Simulation summary

| Compound | Space group | Case | Theory | Remark | Result |
|---|---|---|---|---|---|
| TaGaCGe | P3m1 | +2% biaxial (0001) strain at constant perpendicular cell length | SevenNet-0 (machine-learned potential) | doubtful: it relaxed to a cell whose proportions differ from the given one's by over 8% | energy relative to the unstrained cell 8.528 meV/atom; mean in-plane stress, positive in tension 3.822 GPa |
| PbGe7 | P3m1 | - | DFT (PBE) | - | density of states within about 0.2 eV of the Fermi level 0.152 states/eV per atom |
| ReMoS4 | Cm | +1% biaxial (100) strain at constant perpendicular cell length | optB88-vdW | - | calculated band gap 0.00 eV |
| SnTaTe4 | P2/m | - | PBE+D3(BJ) | - | density of states at the Fermi level 0.439 states/eV per atom |